DFT results

[r²SCAN+rVV10 on rescaled rev-vdW-DF2 geometries] one C atom replacing one Si atom 1.9 Å under the Si-terminated (101̄2) face of NbSi₂, relaxed C position: off-site (remark: the same calculation in rev-vdW-DF2 missed its lab check on pure metals): substitution energy (C taken from gaseous CH4 minus 2 H2, Si returned to solid Si) = 3.37 eV, segregation energy (from the like site 4.1 Å deep, negative if this site is favored) = -1.19 eV